DFT results

compound; space group; theory; stiffness coefficient c45 [GPa]; stiffness coefficient c46 [GPa]; stiffness coefficient c56 [GPa]
AgBi2Cl8; P-1; r2SCAN+rVV10; 2.0; -0.5; -0.5